BaSi2P2 in P42mc was studied in r2SCAN meta-GGA, where its gap slope with pressure equals -27.5 meV/GPa, its calculated gap slope with log volume equals 1.71 eV, its calculated least direct gap slope with log volume equals 1.90 eV and its hydrostatic bulk modulus equals 62.0 GPa.
AlH3 in Pnnm was studied in r2SCAN meta-GGA, where its hole mass (along b) equals 0.52 m_e, its hole mass (along a) equals 0.74 m_e and its hole mass (along c) equals 7.0 m_e.
Within r2SCAN+rVV10 shifted to the HSE06 gap, C6H9N3S3 in P63/m is found to have a refractive index at long wavelengths of 1.88, an electronic permittivity of 3.54, a refractive index at 589 nm of 1.94, a birefringence at long wavelengths of 0.389, a birefringence at 589 nm of 0.446 and a Abbe number of 19.
Within r2SCAN+rVV10, RaAgTeF in P4/nmm is found to have a hole mass (in the ab plane) of 0.44 m_e and a hole mass (along c) of 46 m_e.